DFT results

Crystal & Symmetry & System & Theory & Remark & Result \\
\hline
F-doped β-Ga$_{2}$O$_{3}$ (C2/m, 5.56% of O sites substituted, 3.2×10²¹ cm⁻³) & - & periodic array of neutral dopants, site beside 3 Ga (1 of them tetrahedral), at the undoped r2SCAN lattice, site symmetry m, no spin-orbit coupling & TASK on r2SCAN geometries & not checked against measurements; another form is close in energy, and other methods may prefer it & dopant scattering potential for electrons (rms matrix element times cell volume, between states 0.87 Å⁻¹ apart and 1.74 eV from the band edge) 43 eV Å³ \\
orthorhombic SnPd$_{2}$ & - & r2SCAN structure, axes b < a < c & r2SCAN + Boltzmann transport with a constant mean free path & this method missed its lab check; a component's sign depends on the scattering that is assumed & ordinary weak-field Hall coefficient at 295 K (negative if electron-like) (field along a) -0.919 ×10⁻¹⁰ m³/C; ordinary weak-field Hall coefficient at 295 K (negative if electron-like) (field along b) -2.13 ×10⁻¹⁰ m³/C; ordinary weak-field Hall coefficient at 295 K (negative if electron-like) (field along c) -0.215 ×10⁻¹⁰ m³/C; ordinary weak-field Hall coefficient at 295 K (negative if electron-like) (averaged over directions) -1.09 ×10⁻¹⁰ m³/C \\
cubic zinc-blende AlN with 4.17% of the cations substituted by Mg and 4.17% by Sn & - & stress-free, one quasi-random Al44Mg2Sn2N48 cell & r2SCAN+rVV10 & - & effective coordination number of N 3.9; mean bond length of N 1.901 Å \\
4H-carborundum & - & B–B complex (B$_\text{Si}$–B$_\text{Si}$), 4H polytype, charge -1, spin 1/2, on the hexagonal site of Si and the hexagonal site of Si, about C1 symmetry, nucleus: Si with 4 C at 1.87 to 1.90 Å, 1.87 Å from the atom with the most spin, mean of 2 alike & r2SCAN on HSE06 geometries & - & net spin on the atom (in its Voronoi cell) 0.008 electrons \\
the gas-phase dissociation SiMe(NH2) → Si(NH2) + CH3 & - & - & PBE0-D3(BJ)//ωB97X-D3(BJ) & not checked against measurements & bond dissociation energy at 0 K 3.01 eV \\
bare molybdenum(110) & - & inhibitor layer of imidazole (bound by imidazole → C3H3N2* + ½ H2), 1.54 nm² cell & RPBE//r2SCAN+rVV10 & r2SCAN+rVV10 missed its lab check on layers' densities and losses & reaction energy per added molecule (from 0 to 0.7 per nm²) -1.24 eV; reaction energy per added molecule (from 0.7 to 1.3 per nm²) -1.14 eV; reaction energy per added molecule (from 1.3 to 2 per nm²) -1.00 eV; reaction energy per added molecule (from 2 to 2.6 per nm²) -0.97 eV; reaction energy per added molecule (from 2.6 to 3.3 per nm²) -0.54 eV; reaction energy per added molecule (from 3.3 to 3.9 per nm²) -0.53 eV \\
monoclinic (P21/c) ZrO2 with Er on 6.25% of the cation sites and compensating vacancies on 1.56% of the O sites & - & clamped to the polar phase's (001) plane at 0% biaxial strain, in its own lowest orientation, one quasi-random Zr30Er2O63 cell & r2SCAN+rVV10 & - & mean Bader charge of Er 2.21 e; mean Bader charge of Zr 2.68 e; mean Bader charge of O -1.34 e \\
the gas-phase dissociative electron attachment e⁻ + SnCl2(C2H4) → SnCl2⁻ + C2H4 & - & - & PBE0-D3(BJ)//ωB97X-D3(BJ) & not checked against measurements & thermochemical threshold energy at 0 K -1.23 eV \\
amorphous Si3N4 with 4.3 NH2 and 4.3 NH per nm² & - & reaction [C2H3O2]* + HfI4 → I* + [C2H3O2]HfI3 at a full inhibitor layer of acetic acid (bound by AcOH + NH2* → C2H3O2* + NH3; 4.3 per nm²), less one molecule per cell,, 1.16 nm² cell, gas at 10 Pa & transition-state theory on HSE06-D3(BJ)//r2SCAN+rVV10 & not checked against measurements; its edge-sharing tetrahedra may be unusually reactive; one patch of a glass that a learned potential made; the slab has a lower form; with estimated vibrations & log10 of the rate constant of the reaction from the adsorbed state in s⁻¹ (250 °C) -14.0 \\
gas-phase dissociation Ta(NtBu)Br2 → Ta(NtBu)Br + Br & - & - & ωB97M-V//ωB97X-D3(BJ) & not checked against measurements; a ground state's spin is unsure; spin-contaminated & bond dissociation energy at 0 K 4.55 eV \\
atomic C on the Ir(111) surface & - & 1.7 C atoms/nm², most stable site & rev-vdW-DF2 & - & vibrational frequency of C in the fixed host (lowest of three modes) 535 cm⁻¹; vibrational frequency of C in the fixed host (middle of three modes) 539 cm⁻¹; vibrational frequency of C in the fixed host (highest of three modes) 592 cm⁻¹ \\
Mn_Ti at the 180° (100) domain wall in tetragonal PbTiO$_{3}$ & - & with a and b clamped to SrTiO3, charge 0, defect at (0.5, 0.5, 0.5) of the non-polar parent's cell, one defect per 65 Å² of wall, wall moving held flat & LDA on r2SCAN+rVV10 geometries & not checked against measurements; may not be converged with the cell's length & barrier for the wall to step through the defect (easier direction) 0.411 eV; barrier for the wall to step through the defect (harder direction) 0.411 eV; highest overall climb for the wall to pass the defect (easier direction) 0.471 eV; highest overall climb for the wall to pass the defect (harder direction) 0.473 eV; barrier for the same area of wall without the defect 0.360 eV \\
monoclinic yttrium aluminum nitride YAl$_{3}$N$_{4}$ & #8 & Co-on-Al substitution, an ordered alloy, on the 2a site with 4 N neighbours at a mean 1.96 Å & DFT (r2SCAN) & - & distance from the Co atom to its nearest neighbour, N (charge +2) 1.87 Å; displacement of the Co atom from the lattice site (charge +2) 0.10 Å; distance from the Co atom to its nearest neighbour, N (charge +1) 1.91 Å; displacement of the Co atom from the lattice site (charge +1) 0.04 Å; distance from the Co atom to its nearest neighbour, N (charge 0) 1.95 Å; displacement of the Co atom from the lattice site (charge 0) 0.04 Å \\
amorphous In-Ga-Zn-O (In:Ga:Zn = 1:1:2) & - & Zn atom (bonded to 4 O at 1.88 to 2.04 Å), defect-free, quenched sample 3 & HSE06 on r2SCAN geometries & such values missed their lab check; a learned potential made the glass & quadrupole coupling C_Q of ⁶⁷Zn 23.1 MHz \\
bare ($\bar{1}$11) surface of monoclinic ZrO$_{2}$ & - & surface Zr atom (bonded to 6 O, and to Cl of the adsorbate; 1.3 Å below the adsorbate-free surface's top heavy atom; one of 4 alike) beside reacted SiCl4 (split into Cl3Si (on O and Zr) and Cl (on Zr)), coverage 0.75 per nm² & PBEsol ΔSCF on r2SCAN+rVV10 geometries & its lab check passed, but had no case like this; its calibration, in a metal, may not carry over; other products may be lower; less sure for a transition metal in a compound & core-level Zr 3d5/2 binding energy (from the vacuum level of the adsorbate-free surface, calibrated to one measured line) 186.48 eV \\
amorphous Al$_{2}$O$_{3}$ with a surface OH density of 7.2 nm⁻² & - & O atom (in a molecule with no bond to the surface; bonded to H and C; donating an H bond to O) of intact adsorbed CF3COOH, coverage 0.90 per nm² & PBEsol ΔSCF on r2SCAN+rVV10 geometries & not checked against measurements; one small patch, and a learned potential made the glass; the surface is metastable, as it has a lower form; at best metastable, as a reacted form is lower & core-level O 1s binding-energy shift (relative to O bonded to H and C in gaseous CF3COOH) -2.85 eV \\